Computed values

Crystal & Symmetry & Case & Functional & Remark & Theoretical lowest direct bandgap [eV] \\
\hline
HfSnO4 & Cmmm & (010) surface, 3.5 Å film & DFT-HSE06 & doubtful: the gap is so narrow that the bands may be crossed or inverted & 0.621 \\